Simulation summary

RPBE on r2SCAN geometries run on nickel monoaluminide (space group Pm-3m, cubic), vacancy-assisted Zn migration, on the Ni sublattice, in a pair with one Ni vacancy (remark: the same calculation in r2SCAN missed its lab check; an upper bound) finished: activation energy of diffusion at a fixed vacancy concentration = 2.41 eV